Computed values

Q: What does DFT-r2SCAN give for MgTi3C (space group Pm-3m, cubic) (at the lattice parameters of MgZr3C)?
A: The reflectance at 589 nm is 56.42 %, the refractive index at 589 nm is 3.238, the extinction coefficient at 589 nm is 3.430, the refractive index at 193 nm is 1.018 and the extinction coefficient at 193 nm is 1.560.

Task: estimate the HSE06+BSE result for BaCdS2O8 (space group R-3).
Answer: binding energy of the lowest direct exciton 1.062 eV and refractive index at 589 nm with excitons 1.724

Q: What does DFT-r2SCAN give for ordered CdSe0.75Te0.25 (space group Cm, monoclinic) (+2.4% (100) biaxial strain)?
A: The electron effective mass is 0.09 m_e.

Q: What does optB88-vdW give for LuNbN2 (space group P6_3/mmc, hexagonal)?
A: The formation energy is -1.94 eV/atom.